Calculated properties

Q: What does HSE06 give for a thin film exposing the (001) face of Sc5Si2Te2 (about 11 Å thick, orientation given in the ordered crystal's axes, with gallium in place of the outermost scandium)?
A: The theoretical band gap is 0.00 eV.